Simulation summary

Compound  Symmetry  System  Functional  Remark  Surface energy [J/m²]
O₄TiV  Imm2  (010) slab, 5.6 Å film  SOGGA  doubtful: it includes the strain energy of another functional's geometry  0.7
Sr2RhZn  R3m  (11-20) surface, 4.3 Å film  GGA-PBEsol  -  0.6
Sc2PdSi2  P4/mbm  (100) surface, 12.6 Å film  r2SCAN meta-GGA  -  1.7
YScSn  P4/nmm  (001) surface, 8.1 Å film  GGA-PBEsol  -  0.8
Ni₂Y₃Zn  P4/mmm  (101) slab, 12.9 Å film  rVV10  doubtful: it includes the strain energy of another functional's geometry  1.6
Co7Ni2  P-31m  (0001) surface, 12.0 Å film  PET-OMat-S (machine-learned potential)  -  2.2
CuInSe₃Sr  P2₁/m  (010) slab, 6.1 Å film  HSE06 hybrid DFT  -  0.5
RuIr2Cu2Al4  I-4m2  (100) surface, 6.1 Å film  optB88-vdW  doubtful: it includes the strain energy of another functional's geometry  0.9
Cu₂NiPd  R3̄m  (101̄0) slab, 6.7 Å film  HSE06 hybrid DFT  doubtful: it includes the strain energy of another functional's geometry  1.5
FeIr₄Ru  Pmmm  (110) slab, 4.4 Å film  GGA-PBEsol  -  2.6
GeO₄Zr  I4₁/amd  (110) slab, 7.1 Å film  rigid-ion Morse (force field)  -  1.9
Ti4Mo3  C2/m  (100) surface, 9.5 Å film  EAM (force field)  -  2.0